Calculated properties

HSE run on N on O's site in amorphous InGaZnO4 (cooled at 3 K/ps), at an O site originally bonded to Ga at 1.85 Å, Zn at 2.03 Å, Zn at 2.07 Å, Zn at 2.09 Å (remark: a learned potential made the glass; not checked against measurements, and a related check on crystals missed; one site in one model) finished: (+/−) defect level above the top of the valence band = 1.79 eV